| Formula | Space group | Case | experiment | Method | Result |
|---|---|---|---|---|---|
| silver gallium diselenide (AgGaSe$_{2}$) | P$\bar{4}$m2, tetragonal | - | AgGaSe2 (I-42d): thermal conductivity 1.1 W/(m K) (single crystal, in the basal plane), thermal conductivity 1 W/(m K) (single crystal, along c); AgGaSe2 (chalcopyrite, I-42d): thermal conductivity 1 W/(m K) | PBEsol | lowest Γ-point phonon frequency excluding acoustic modes (imaginary reported as negative) 38.35 cm⁻¹; mean phonon thermal conductivity κ$_{ph}$ at a temperature of 300 K 1.758 W/mK; in-plane (⊥ c) lattice thermal conductivity at 300 K 1.926 W/mK; c-axis phonon thermal conductivity κ$_{ph}$ at T = 300 K 1.421 W/mK; average lattice thermal conductivity of the isotopically pure crystal at 300 K 1.766 W/mK |
| CaAuSb | P6$_{3}$mc, hexagonal | - | - | BEEF-vdW | lowest Γ-point phonon frequency excluding acoustic modes (imaginary reported as negative) 41.04 cm⁻¹ |
| ε-indium(II) selenide | P$\bar{6}$m2, hexagonal | +1.5% uniaxial strain along [11-20], other dimensions held | - | r²SCAN+D3(BJ) | lowest Γ-point phonon frequency excluding acoustic modes (imaginary reported as negative) 16.46 cm⁻¹ |
| VTi2SiC4 | P3m1 | on the lattice of TaTi2SiC4 | - | HSE06 | lowest Γ-point phonon frequency excluding acoustic modes (imaginary reported as negative) 110.9 cm⁻¹ |
| VRhSb | F$\bar{4}$3m, cubic | at 2.5 GPa | - | MACE-MPA-0 (machine-learned potential) | lowest Γ-point phonon frequency excluding acoustic modes (imaginary reported as negative) 151.8 cm⁻¹ |
| Zn5S4Te | I-4 | - | - | PET-OMat-S+D3(BJ) (machine-learned potential) | lowest Γ-point phonon frequency excluding acoustic modes (imaginary reported as negative) 77.22 cm⁻¹; mean phonon thermal conductivity κ$_{ph}$ at a temperature of 300 K 15.27 W/mK; in-plane (⊥ c) lattice thermal conductivity at 300 K 15.94 W/mK; c-axis phonon thermal conductivity κ$_{ph}$ at T = 300 K 13.93 W/mK; average lattice thermal conductivity of the isotopically pure crystal at 300 K 16.59 W/mK |
| Sr$_{3}$GeO | Imma, orthorhombic | - | - | PBEsol | lowest Γ-point phonon frequency excluding acoustic modes (imaginary reported as negative) 12.92 cm⁻¹ |
| Ti2RuCu | Fm-3m | - | - | LDA | lowest Γ-point phonon frequency excluding acoustic modes (imaginary reported as negative) 146.0 cm⁻¹ |
| ScAlN2 | P3m1 | - | - | r2SCAN | lowest Γ-point phonon frequency excluding acoustic modes (imaginary reported as negative) 113.6 cm⁻¹; mean phonon thermal conductivity κ$_{ph}$ at a temperature of 300 K 60.86 W/mK; in-plane (⊥ c) lattice thermal conductivity at 300 K 73.08 W/mK; c-axis phonon thermal conductivity κ$_{ph}$ at T = 300 K 36.42 W/mK; average lattice thermal conductivity of the isotopically pure crystal at 300 K 60.89 W/mK |
| BaCaTiSe$_{4}$ | P4/nbm, tetragonal | - | - | r2SCAN | lowest Γ-point phonon frequency excluding acoustic modes (imaginary reported as negative) 39.95 cm⁻¹; mean electronic dielectric constant ε$_{∞}$ 4.345; direction-averaged n(0) 2.084; optical anisotropy Δn (n$_{e}$ − n$_{o}$) -0.090 |
| TaNi$_{6}$Sn | P4/mmm, tetragonal | +2% biaxial strain in the (110) plane | - | r2SCAN | lowest Γ-point phonon frequency excluding acoustic modes (imaginary reported as negative) 107.3 cm⁻¹ |
| Sc$_{2}$SnSe$_{4}$ | Fd$\bar{3}$m, cubic | - | - | PET-MAD-S 1.6 (machine-learned potential) | lowest Γ-point phonon frequency excluding acoustic modes (imaginary reported as negative) 57.68 cm⁻¹ |
| Ag$_{2}$HgSnS$_{3}$Se | Cm, monoclinic | - | - | r2SCAN | lowest Γ-point phonon frequency excluding acoustic modes (imaginary reported as negative) 19.88 cm⁻¹ |
| Co2NiAl3 | C2/m | -3% biaxial strain in the (001) plane | - | PET-OMat-S (machine-learned potential) | lowest Γ-point phonon frequency excluding acoustic modes (imaginary reported as negative) 160.3 cm⁻¹ |
| Bi12SnO20 | I23 | -2.4% uniaxial strain along [111] | - | PBEsol | lowest Γ-point phonon frequency excluding acoustic modes (imaginary reported as negative) 46.28 cm⁻¹ |
| WRu$_{2}$Si | P4/mmm, tetragonal | - | - | LDA | lowest Γ-point phonon frequency excluding acoustic modes (imaginary reported as negative) 140.2 cm⁻¹ |
| In$_{2}$CuAg | Pm, monoclinic | - | - | r2SCAN | lowest Γ-point phonon frequency excluding acoustic modes (imaginary reported as negative) 48.39 cm⁻¹ |
| SrRhGa | P4/nmm | -1.5% biaxial strain in the (001) plane | - | r2SCAN | lowest Γ-point phonon frequency excluding acoustic modes (imaginary reported as negative) 92.66 cm⁻¹ |
| NbWSiC$_{3}$ | P3m1, trigonal | -0.8% biaxial strain in the (10-10) plane | - | r2SCAN | lowest Γ-point phonon frequency excluding acoustic modes (imaginary reported as negative) 88.86 cm⁻¹ |
| ordered In$_{0.5}$Ga$_{0.5}$S | R3m, rhombohedral | +1% uniaxial strain along [0001] | - | rVV10 | lowest Γ-point phonon frequency excluding acoustic modes (imaginary reported as negative) 20.60 cm⁻¹ |
| In5PSb4 | Imm2 | - | - | r2SCAN | lowest Γ-point phonon frequency excluding acoustic modes (imaginary reported as negative) 37.68 cm⁻¹; mean phonon thermal conductivity κ$_{ph}$ at a temperature of 300 K 9.732 W/mK; average lattice thermal conductivity of the isotopically pure crystal at 300 K 9.765 W/mK |
| Mg5Se2Te3 | I-4m2 | - | - | r²SCAN+D4 | lowest Γ-point phonon frequency excluding acoustic modes (imaginary reported as negative) 42.04 cm⁻¹; mean electronic dielectric constant ε$_{∞}$ 4.744; direction-averaged n(0) 2.178; optical anisotropy Δn (n$_{e}$ − n$_{o}$) 0.003 |
| TaPtCu$_{4}$ | F$\bar{4}$3m, cubic | - | - | PET-OMat-S (machine-learned potential) | lowest Γ-point phonon frequency excluding acoustic modes (imaginary reported as negative) 88.14 cm⁻¹ |
| YPtAuAg | I$\bar{4}$m2, tetragonal | - | - | PBEsol | lowest Γ-point phonon frequency excluding acoustic modes (imaginary reported as negative) 93.97 cm⁻¹ |